First-principles data

r2SCAN run on amorphous InGaZnO4, O atom (bonded to 1 Ga and 3 Zn; to 1 In, 1 Ga and 3 Zn without the defect; 3.18 Å from the defect) at an O vacancy (charge 0; the missing O was bonded to 1 Ga and 3 Zn; nearest metals Zn at 1.7 Å, Zn at 1.8 Å, Ga at 1.8 Å, Zn at 2.6 Å and In at 3.4 Å) (remark: not checked against measurements; a learned potential made the glass; with the core hole its sign may differ) finished: initial-state O 1s core-level binding energy shift relative to the O average in the defect-free film = 0.14 eV, initial-state contribution to the O 1s binding energy shift, referenced to the same atom with no defect present = -0.07 eV